La₂SnBr₂ (space group P3̄m1) | rev-vdW-DF2 | bulk modulus 24 GPa
Ag₂S (space group Cmcm) | GGA-PBEsol | bulk modulus 33 GPa
Ti2TaAl (space group P4/mmm) | PET-OMat-S (machine-learned potential) | bulk modulus 120 GPa
PbPdSe2O6 (space group C2/c) | SevenNet-l3i5 (machine-learned potential) | bulk modulus 36 GPa
Ag₅RhPt₂ (space group P3m1) | MACE-MPA-0 (machine-learned potential) | bulk modulus 124 GPa
Ti₄CoCu₃ (space group I4mm) | SevenNet-l3i5 (machine-learned potential) | bulk modulus 146 GPa
SrLiSb (space group P6₃/mmc) | GGA-PBEsol | bulk modulus 36 GPa
V2Au (space group C2/m) | GGA-PBEsol | bulk modulus 191 GPa
Fe₂Pt₅Ni₂Si (space group P4/mmm) | PET-OMat-S (machine-learned potential) | bulk modulus 194 GPa
CdZn₄S₂Se₃ (space group Imm2) | PET-OMat-S (machine-learned potential) | bulk modulus 57 GPa
Ga₆NPAs₄ (space group Pm) | MACE-MPA-0 (machine-learned potential) | bulk modulus 70 GPa
Ta₃GaC₂ (space group P6₃/mmc) | PET-OMAD-S (machine-learned potential) | bulk modulus 213 GPa
Cu9Hg2Ge (space group P4/mmm) | r²SCAN | bulk modulus 137 GPa
BeCu₃S₄ (space group P4̄3m) | GGA-PBEsol | bulk modulus 97 GPa
Li₃AsSe₄ (space group P4̄3m) | BEEF-vdW | bulk modulus 27 GPa
UPdCu₄ (space group F4̄3m) | MACE-MPA-0 (machine-learned potential) | bulk modulus 126 GPa
RbHSe (space group P21/m) | PET-MAD-S 1.6 (machine-learned potential) | bulk modulus 12 GPa
GeWF₆ (space group R3̄) | GGA-PBEsol | bulk modulus 12 GPa
Ca₄RhIn₃ (space group Pmm2) | SevenNet-l3i5 (machine-learned potential) | bulk modulus 33 GPa
SrPbCu₂As₂ (space group P3̄m1) | PET-MAD-S 1.6 (machine-learned potential) | bulk modulus 60 GPa
MoCr3Al2C2 (space group P3m1) | GGA-PBEsol | bulk modulus 203 GPa
HfFeGe (space group P63/mmc) | MACE-MPA-0 (machine-learned potential) | bulk modulus 129 GPa
LiCoC₂O₆ (space group R3̄) | HSE06 | bulk modulus 90 GPa
Ta₄ZrFe₅ (space group P4/mmm), P = 6 GPa | GGA-PBEsol | bulk modulus 246 GPa